Calculated properties

formula & case & functional & remark & result \\
\hline
Al on Ga's site with added F near the interface of amorphous SiO2 on amorphous InGaZnO4 (model 2) & 6.4 Å into the amorphous InGaZnO4 from interface 1 & HSE & one site in one model; the glass itself may hold the carrier; includes a wider rearrangement of the stack; an unsure charge correction; its depth differs with its charge; this method missed its lab check & defect level (+3/+2) above E$_{V}$ of a-InGaZnO$_{4}$ 0.25 eV \\
V_O near the a-HfO$_{2}$/a-InGaZnO$_{4}$ interface & 0.8 Å from interface 1 in a-HfO$_{2}$, coordinated by 1 Ga, 2 Hf and 1 Zn & HSE & one site in one model; one charge is only metastable; includes a wider rearrangement of the stack; not converged with the cell's size; this method missed its lab check & defect level (+1/0) above E$_{V}$ of a-InGaZnO$_{4}$ 3.26 eV; depth of the (+1/0) defect level below the conduction band edge of amorphous InGaZnO$_{4}$ -0.63 eV; defect level (+1/0) above E$_{V}$ of a-HfO$_{2}$ 2.97 eV; depth of the (+1/0) defect level below the conduction band edge of amorphous HfO$_{2}$ 2.58 eV \\
O vacancy next to 2 substitutional N on 2 neighboring O sites, near the interface of amorphous Al$_{2}$O$_{3}$ on amorphous InGaZnO$_{4}$ & 2.0 Å into the a-Al$_{2}$O$_{3}$ from interface 1 & TASK & one site in one model; the glass itself may hold the carrier; includes a wider rearrangement of the stack; the same calculation in HSE06 missed its lab check & defect level (+3/+1) above E$_{V}$ of a-InGaZnO$_{4}$ 0.63 eV; defect level (+1/0) above E$_{V}$ of a-InGaZnO$_{4}$ 2.17 eV \\